First-principles data

gaseous BH(NEtMe) (name: (ethylmethylamido)hydridoboron) was studied in binary-encounter-Bethe (BEB) theory on Hartree-Fock orbitals with an ωB97M-V threshold (remark: not checked against measurements), where its maximum of the total ionization cross section σ_ion(E) for electron collisions equals 12.4 Å² and its electron energy E_max at peak ionization cross section equals 74 eV. gaseous InO(OH)⁻ (doublet, anion of: hydroxooxoindium) was studied in ωB97X-D3(BJ), where its ZPE equals 0.365 eV. As on Al's site in alpha-AlF3 in R-3c was studied in DD-RSH-CAM (remark: the host's gap may be too wide), where its (-3/-2) triple acceptor level above the valence band equals 13.44 eV, its (-3/-2) triple acceptor level below the conduction band equals 2.08 eV, its (-4/-3) transition level above the valence band equals 14.43 eV and its (-4/-3) transition level below the conduction band equals 1.08 eV. Within r2SCAN+rVV10, the reaction Ru(EtCp)2 → C14H17Ru* + H* (by C-H scission; Ru(EtCp)2 = bis(ethylcyclopentadienyl)ruthenium) at a full inhibitor layer of butanal (bound by butanal → C4H7O* + ½ H2; 4.0 per nm²), less one molecule per cell, on W (110), bare (supercell area of 1.48 nm²) (remark: not checked against measurements) is found to have an ETS − E(separated reactants) of -0.31 eV, a ΔE‡ (from the adsorbed state) of 0.67 eV, a transition-state energy difference between the inhibited and uninhibited surfaces (inhibited − uninhibited, each at its best site) of 3.71 eV and a final-state energy with products adsorbed, relative to reactants at infinite separation of -1.15 eV. An Al interstitial defect in WO₃ in P2₁/c, monoclinic was studied in r2SCAN with HSE06 band edges (remark: a lower state may be missing; a further charge may be stable), where its most positive stable charge state equals 3 e and its lowest stable defect charge state equals 0.00 e. gaseous AsH(NH2) (name: amidohydridoarsenic) was studied in B2GP-PLYP-D3(BJ)//ωB97X-D3(BJ) (remark: not checked against measurements), where its vertical ionization energy equals 7.54 eV, its adiabatic ionisation potential (AIP) equals 7.34 eV, its electron affinity at the fixed neutral geometry equals 0.19 eV, its adiabatic EA equals 0.71 eV and its VDE (anion) equals 1.00 eV. A Cu interstitial defect in diamond cubic Si (most stable configuration of each charge state) was studied in HSE06 hybrid DFT, where its V_rel (q = 0) equals 4.8 Å3, its slope of the defect formation energy versus biaxial strain in the (001) plane (tensile positive) for charge state 0 equals -37 meV/% and its ∂E_form/∂ε for [110] uniaxial loading with free lateral relaxation, tensile strain positive, charge 0 equals -17 meV/%. a single Cu adatom on a 3% biaxially compressed Cu(110) surface was studied in transition-state theory on RPBE with r2SCAN+rVV10's prefactor (remark: not checked against measurements; the prefactor is assumed, and may be tenfold off), where its single-path hopping rate in the most favourable direction at 25 °C equals 1.4e+09 s⁻¹, its single-path hopping rate in the most favourable direction at 100 °C equals 6.9e+09 s⁻¹, its single-path hopping rate in the most favourable direction at 250 °C equals 4.3e+10 s⁻¹ and its single-path hopping rate in the most favourable direction at 400 °C equals 1.2e+11 s⁻¹. Within HSE06 hybrid DFT, an O vacancy (charge +1; the missing O was bonded to 2 Ga and 1 Zn; nearest metals Ga at 1.5 Å, Zn at 2.3 Å, Ga at 2.4 Å, Ga at 3.0 Å and Ga at 3.1 Å) in amorphous Ga-Zn mixed oxide with a molar Ga-to-Zn ratio of 2:1 (remark: not checked against measurements; a learned potential made the glass) is found to have an Eq − ½(E_(q−1) + E_(q+1)) (> 0: charge state q never stable) of 0.98 eV. Within r2SCAN+rVV10, (Mg, Sb) co-doped rutile TiO₂ with 1 Mg and 2 Sb on Ti sites in 8 formula units (lowest-energy ordering found, stress-free Imm2 structure) (remark: not checked against measurements) is found to have a calculated band gap Eg of 2.41 eV. a cluster of 2 Mn atoms on a WS₂ monolayer (most stable configuration found, no reaction with the surface) was studied in DFT (PBEsol) (remark: the same calculation in r2SCAN+rVV10 missed its lab check; rests on an intact structure that is metastable against reacting with the surface; its magnetic state differs between methods), where its binding energy per atom relative to isolated adatoms (positive = bound) equals 0.69 eV, its E_detach (one atom to an isolated adatom) equals 1.38 eV and its cohesive energy per atom of the adsorbed cluster, including its bonding to the surface, vs. free atoms (positive = bound) equals 1.71 eV. Within optB88-vdW//rev-vdW-DF2, the reaction cyclo[CH(SiCl3)CHCHCHCH]* → (Cp)* + SiCl3* on Si-terminated C49-TiSi2(021) (axes a < c < b) (remark: the same calculation in rev-vdW-DF2 missed its lab check; a much lower path may exist; DFT didn't follow the whole path) is found to have an activation energy from the adsorbed reactant of 1.41 eV and a transition-state energy referenced to the vapour-phase reactant of 0.16 eV. The N vacancy next to an Al-on-Si substitution in β-Si₃N₄ (charge +1, spin 1/2, on the N site with 3 Si at a mean 1.73 Å, about Cs symmetry, nucleus: N with 3 Si at 1.69 to 1.77 Å, 1.69 Å from the atom with the most spin) was studied in HSE06 hybrid DFT (remark: this charge is never the stable one), where its a_iso(¹⁴N) equals 14.2 MHz, its axial part b of the ¹⁴N hyperfine interaction (A∥ = a_iso + 2b) equals 2.34 MHz, its ¹⁴N quadrupole coupling constant e²qQ/h equals -2.08 MHz, its quadrupolar asymmetry parameter ηQ equals 0.25, its Voronoi spin population of the atom equals 0.046 electrons and its s-orbital spin population in the atom's PAW sphere equals 0.005 electrons. An O atom (bonded to 2 Ga and 1 Zn at 1.81 to 1.95 Å) in non-crystalline In–Ga–Zn oxide with [In]:[Ga]:[Zn] = 2:1:2 (pristine, quenched model 1) was studied in HSE06 on r2SCAN geometries (remark: such values missed their lab check; a learned potential made the glass), where its ¹⁷O QCC (C_Q) equals 5.33 MHz. Within ωB97X-D3(BJ), gaseous PtO3 (name: platinum trioxide) is found to have a distance from central Pt to ligand O of 1.720 Å and an angle subtended at Pt by two O atoms of 120 degrees. a ligand-exchange intermediate for RhCl₃(g) + Al(C₂H₅)₃(g) → Rh(C₂H₅)Cl₂(g) + Al(C₂H₅)₂Cl(g) (2S+1 = 1, both reactant-side and product-side bonds present) was studied in r2SCAN-D4//ωB97X-D3(BJ) (remark: not checked against measurements; a ground state's spin is unsure), where its enthalpy at 298 K with respect to the infinitely separated reactants equals -309.8 kJ/mol. wurtzite-structure Al₀.₈₃Sc₀.₁₇N with 16.7% of its cation sites occupied by Lu (zero pressure, one Al₃₂Sc₈Lu₈N₄₈ SQS) was studied in r2SCAN meta-GGA, where its static k value perpendicular to the c-axis at fixed strain equals 9.47 and its static dielectric constant along c at fixed strain equals 12.38. Within ωB97M-V/SMD//B3LYP-D4, the sixth transition state in the aqueous cleavage of the Si-N bond of Si(NH2)2F-NHSiH3 (a cluster model of silicon nitride) by water (6 further explicit waters, in pure water, associative path; at this point: Si-N breaks) is found to have a Si(central)–N(leaving) Wiberg index of 0.09, a q_IAO(central Si) of 1.85 e and an intrinsic atomic orbital (IAO) charge of the departing nitrogen of -1.00 e. an interstitial Ir solute atom in hydrogenated amorphous silicon carbonitride SiCN:H (39% H) (energetically preferred site of each cell, arithmetic mean over cells) was studied in r2SCAN meta-GGA (remark: not checked against measurements; the glass is a bond-switching model; inside a band), where its (+1/+3) transition level above the valence band equals -0.47 eV. Li_i at the (0001) ESF in GaN in P6₃mc, hexagonal (in the q = +1 charge state) was studied in PBEsol on r2SCAN geometries (remark: not checked against measurements), where its ΔE_seg (most stable site in or adjacent to the polar fault vs. the side where the guest is lower in energy, < 0 if bound) equals -0.208 eV. The etch step *RhBr2 + *Br → RhBr3(g) (the Rh is an adatom, and takes Br from the terrace) on Br-covered Rh(111) (4.0 Br atoms per nm² on the terrace) (cell area 0.99 nm²) was studied in rev-vdW-DF2//r2SCAN+rVV10 (remark: not checked against measurements; its electronic state is in doubt; r2SCAN+rVV10's magnetism here may be an artefact; the product is barely a minimum), where its E_rxn to the adsorbed product state equals 0.67 eV. Within DFT (PBEsol), iron-doped HfO₂ in the polar Pca2_1 phase, Fe on 6.25% of cation sites with compensating V_O on 1.56% of O sites (fully relaxed (zero stress), one Hf₃₀Fe₂O₆₃ SQS realization, single ferroelectric domain, Voigt axes 1 ∥ long lattice vector and 3 ∥ P counted from fluorite) (remark: not checked against measurements) is found to have a C44 of 79 GPa, a C55 of 75 GPa and a C66 of 116 GPa. Within HSE06-D3(BJ) on r2SCAN+rVV10 geometries, MoS₂ (5 ML, layer sequence AbA BaB AbA BaB AbA) (site order: bottom to top, uppercase = anion) (remark: not checked against measurements) is found to have an electrostatic potential offset between vacuum plateaus (top minus bottom) of 0.0 mV and an out-of-plane 2D polarisation (positive upwards) of 0.000 pC/m. Within r2SCAN meta-GGA, a Zn atom (bonded to 4 O; 3.05 Å from the defect) (the higher in coupling of 2 such) at an O vacancy holding two H (charge 0; as two H on metals; the missing O was bonded to 2 Ga and 1 Zn; nearest metals Ga at 1.9 Å, Zn at 1.9 Å, Ga at 2.2 Å, Ga at 2.8 Å and In at 3.6 Å) in non-crystalline In–Ga–Zn oxide with [In]:[Ga]:[Zn] = 2:1:1 (remark: such values missed their lab check; a learned potential made the glass; includes a lasting rearrangement of the glass) is found to have a C_Q(⁶⁷Zn) of 22.4 MHz and a ηQ of 0.25. a parallel-plate capacitor of wurtzite-type Al₀.₆₇Sc₀.₃₃N(0001) with both Al(111) plates grounded (8 cation planes thick, ordered alloy with zigzag chains of the rarer cation, fcc Al strained to fit the film, abrupt single-domain model, with 1/3 N removed for each outermost cation at its top interface, at the top electrode) was studied in TASK on r2SCAN+rVV10 geometries (remark: the same calculation in r2SCAN+rVV10 missed its lab check; an electrode reconstructed; includes any change in the interface's bonding), where its change in electron Schottky barrier height on polarization reversal (P away from minus toward the electrode) equals 0.28 eV. A Ni interstitial defect in GaAl₇N₈ in Cm, monoclinic (ordered structure, atoms exchanged with the bulk elements) was studied in rev-vdW-DF2 with HSE06 band edges (remark: a lower state may be missing; not checked against measurements), where its defect formation energy E^f for a mid-gap Fermi level equals 4.89 eV and its energetically most favorable charge state, Fermi level halfway between VBM and CBM equals 0.00 e. Within r2SCAN meta-GGA, an O atom (bonded to 1 In and 3 Zn; 3.66 Å from the defect) at an O vacancy holding one H (charge -1; as H on metal; the missing O was bonded to 1 In, 1 Ga and 1 Zn; nearest metals Zn at 1.5 Å, Ga at 1.9 Å, In at 2.2 Å, Zn at 2.7 Å and In at 3.1 Å) in low-density a-InGaZnO₄ model with ρ = 5.24 g·cm⁻³ (remark: such values missed their lab check; a learned potential made the glass; metals trap two of the electrons, and in HSE06 such forms are almost never as stable as charge +1) is found to have a ¹⁷O QCC (C_Q) of 2.55 MHz and a ηQ of 0.39. Ruddlesden-Popper Sr5Ti4O13 ((001) film clamped to the lattice of SrRuO3, space group Ccc2) was studied in DD-PBE0 on r2SCAN+rVV10 geometries (remark: not checked against measurements; its symmetry isn't settled), where its calculated band gap Eg equals 3.37 eV. a single Cu adatom on free-standing pristine graphene under 4% biaxial tensile strain (adsorption minimum, periodically repeated 72-atom sheet) was studied in r2SCAN+rVV10, where its WF, atom side equals 4.39 eV. Within PBE0-D3(BJ) on r2SCAN+rVV10 geometries, one Ne atom in organosilicate glass (SiCOH) with CH3/Si = 2/3 (Si₂₇C₁₈O₄₅H₅₄ model) (diffusion bottleneck in a single cell, its center 1.91 Å from the closest atom of the guest-free glass, closest contact d(Ne–H) = 2.45 Å) (remark: not checked against measurements; the glass is a bond-switching model; a lower path may be missing) is found to have a gas permeation barrier, taken as the maximum insertion energy along the easiest path through the glass with respect to the free gas of 0.04 eV and a percolation barrier for diffusion through the glass, measured from the deepest site of 0.13 eV. Within r2SCAN meta-GGA, silicon-on-hafnium-site plus hafnium monovacancy pair in Hf₂Si in I4/mcm, tetragonal (remark: not checked against measurements) is found to have a migration volume along c of -0.1 Å3, a Vineyard attempt frequency along c of 14 THz and an absolute value of the imaginary vibrational frequency at the transition state for the jump along the c axis of 2.4 THz. Within ωB97M-V//r2SCAN+rVV10 with a CCSD(T) cluster correction, the reaction Si3H8(g) + H* → Si2H5* + SiH4(g) (exchange with a surface group; the molecule's Si atom gives one of its own H atoms to the leaving group, and takes the surface's) at a surface Ge atom on H-covered Ge(111) (surface supercell of 1.25 nm²) (remark: not checked against measurements) is found to have a transition-state energy relative to the adsorbed state of 1.78 eV, a saddle-point energy relative to the separated reactants of 1.38 eV, an Ea,rev (from adsorbed products) of 2.20 eV and an energetic span δE, max(Ej − Ei) with state j after state i, desorption included of 1.78 eV.